{"compound": "tetragonal MnGaGe (manganese gallium germanide)", "space_group": "#129", "system": "Sc_Mn defect, substitution level 1/8", "method": "DFT (r2SCAN)", "near-Fermi-level density of states (DOS, window half-width ≈ 0.4 eV) [states/eV per atom]": 0.419, "spin polarization near the Fermi level [%]": 5.47, "total magnetization of the cell [μ_B]": 17.49, "largest local magnetic moment (spin contribution) [μ_B]": 2.864}